Computed values

Pt_Sc in monoclinic Al7 N8 Sc1 (No. 8) (an ordered alloy) was studied in HSE, where its zero phonon line (hole capture at charge -1) equals 2.99 eV, its relaxation energy (hole capture at charge -1) equals 0.84 eV, its mean phonon energy (hole capture at charge -1) equals 59 meV, its lower bound on the Huang Rhys factor (hole capture at charge -1) equals 14.1, its classical barrier to nonradiative capture (hole capture at charge -1) equals 1.38 eV and its emission peak if radiative (hole capture at charge -1) equals 2.15 eV.